Calculated properties

At the one-shot HSE06 on r2SCAN+rVV10 orbitals and geometries level, a free-standing (011) film of 8 cation layers cut from polar orthorhombic (Pca21) Hf0.5Zr0.5O2 (polar axis c, Hf and Zr in alternate planes, with 1 × (O replaced by N on the positive face and O replaced by F on the negative face) per 37 Å² cell) (remark: not checked against measurements; the k-mesh can miss a band edge) shows an ionization potential E_vac − E_VBM at the positively polarized surface of 6.64 eV, an ionisation energy at the polarisation's negative face of 6.82 eV, an electron affinity of the positive polar surface of 1.63 eV, an electron affinity χ of the negatively poled surface of 1.81 eV and a computed E_gap (counting any surface states) of 5.01 eV. At the HSE06 on r2SCAN+rVV10 geometries level, a freestanding HfO2 membrane with (011) faces and 8 cation layers, derived from the polar oIII polymorph (Pca2_1) (polar along c, each face carrying 3 NH in place of 3 O per 37 Å²) (remark: not checked against measurements; sensitive to the arrangement of H; the k-mesh can miss a band edge) shows an ionization potential E_vac − E_VBM at the positively polarized surface of 4.33 eV, an ionisation energy at the polarisation's negative face of 5.71 eV, an electron affinity of the positive polar surface of 0.86 eV, an electron affinity χ of the negatively poled surface of 2.25 eV and a computed E_gap (counting any surface states) of 3.46 eV. According to one-shot HSE06 on r2SCAN+rVV10 orbitals and geometries, a free-standing (001) slab of monoclinic (P21/c) ZrO2 with 6 cation layers (pristine surface, (1×2) cell) (remark: not checked against measurements; the k-mesh can miss a band edge) has a VBM depth below the mean vacuum level of the two faces of 8.67 eV, an E_vac − E_CBM averaged over both faces of 3.15 eV and a computed E_gap (counting any surface states) of 5.52 eV.